Simulation summary

orthorhombic TiTaMo4 [Cmmm]; EAM (force field); volume per atom 16.2 Å^3/atom
MgZn7O8 [Cm], neutral Zn vacancy (site 1 of 7), 32-atom cell, from the pure elements; r2SCAN; formation energy E_f 6.10 eV
hexagonal ScTi3In3 [P6_3/m], (0001) surface, 9.4-Å-thick slab; PBEsol; WF 4.19 eV
Rb2In2As2O [C2/m]; HSE06; shortest interatomic distance d_min 2.082 Å
tetragonal BaCo2B2 [I4/mmm], (101) surface, 13.7-Å-thick slab; HSE06; WF 3.62 eV
monoclinic Sc4ZrRh [C2/m]; PET-OMat-S (machine-learned potential) (remark: without LO-TO splitting); top zone-centre optical mode 254 cm-1
Ag2CrGaF8 [Cmmm], neutral F vacancy (next to 1 Cr), 24-atom cell; PBEsol+DMFT; largest persistent d-electron local moment in the paramagnet 3.903 μ_B; maximum instantaneous local moment of a d shell 3.936 μ_B
tetragonal Nb3Si2 [P4/mbm], Sn_Nb (4-fold site), sublattice concentration 1/18; LDA; electronic DOS in a window of about ±0.4 eV centered on the Fermi energy 0.530 states/eV per atom
CuGaW2O8 [C2/c], neutral O vacancy (next to 1 Ga and 1 W), 48-atom cell; r2SCAN; average outward displacement of the defect's nearest neighbors 0.362 Å; maximum atomic displacement in the host lattice 0.544 Å
Ti6TaIn5 [Cmmm]; HSE06; calculated bandgap energy 0.00 eV
MgSc2Se [R-3m], (11-20) surface, 9.0 Å film; r2SCAN; average nearest-neighbor distance ⟨dNN⟩ 2.731 Å; height difference between the highest and lowest nuclei in the film 7.857 Å; shortest interatomic distance d_min 2.593 Å
monoclinic LaGa3 [C2/m]; LDA (remark: doubtful: it includes the strain energy of another functional's geometry); heat of formation -0.63 eV atom⁻¹
tetragonal YCoAl5 [P4/mmm]; LDA; electronic DOS in a window of about ±0.4 eV centered on the Fermi energy 0.311 states/eV per atom
monoclinic ordered Cd0.125Zn0.875S [Pm], Al_Zn (site 4 of 7), sublattice concentration 1/14; PBEsol; substitution energy E_sub 1.01 eV
NpPd2Ge2 [I4/mmm]; LDA; electronic DOS in a window of about ±0.2 eV centered on the Fermi energy 2.259 states/eV per atom; electron spin polarization in an energy window around EF 67.28 %; highest spin moment of any atom 3.519 μ_B
trigonal Ta5VCN5 [P3m1], W_V, sublattice concentration 1/4; r2SCAN; electronic DOS in a window of about ±0.4 eV centered on the Fermi energy 0.222 states/eV per atom